| Formula | System | Functional | Remark | Result |
|---|---|---|---|---|
| atomic N on the Si-terminated NbSi2(10-12) surface | the most weakly bound atom of an adsorbed layer of 9.8 N atoms/nm² (10 per cell), with the others left on the surface, most stable site | rev-vdW-DF2 | the layer reconstructs the surface, and other reconstructions may be lower | N height above the topmost atoms of the clean surface 1.13 Å; r(N–nearest Si) 1.72 Å; r(N–nearest Nb) 2.24 Å; distance between N and its nearest N neighbour in the adsorbed layer 2.80 Å; net Bader charge of N -2.02 e |
| N/Mo(321) (stepped surface) | most favorable site of the most weakly adsorbed atom at a surface coverage of 5.4 N atoms per nm² (3 per supercell), the rest left on the surface | rev-vdW-DF2 | - | N height above the topmost atoms of the clean surface 0.55 Å; r(N–nearest Mo) 1.95 Å; distance between N and its nearest N neighbour in the adsorbed layer 3.69 Å; net Bader charge of N -1.18 e |